Simulation summary

The reaction OH* + OctPO3H2 → C8H18O3P* + H2O (OctPO3H2 = octylphosphonic acid) on methylated amorphous SiO2 (a model of SiOCH), with 2.8 Si-CH3 and 1.4 OH per nm² (2.90 nm² cell, gas at 10 Pa) was studied in transition-state theory on optB88-vdW//r2SCAN+rVV10 (remark: r2SCAN+rVV10 missed its lab check on sticking probabilities; one patch of a glass that a learned potential made; the slab may have a lower form), where its Arrhenius activation energy E_a with the adsorbed state as initial state, T = 250 °C equals 0.85 eV, its log10 k_fwd (k_fwd in s⁻¹, adsorbed reactant) at 250 °C equals 3.4, its log10 of the rate constant of the reverse reaction in s⁻¹ at 250 °C equals 7.8 and its log10 of the reaction probability per impingement at T = 250 °C equals -1.6.